Calculated properties

At the r2SCAN level, ordered Hf2NiAs0.5P0.5 (space group P-1) shows an As–neighbour distance averaged over the 2 closest atoms of 2.378 Å.

According to HSE06, Ba4Hg2AsP3 (space group Cm) has an As–neighbour distance averaged over the 2 closest atoms of 2.963 Å and a P–neighbour distance averaged over the 2 closest atoms of 2.740 Å.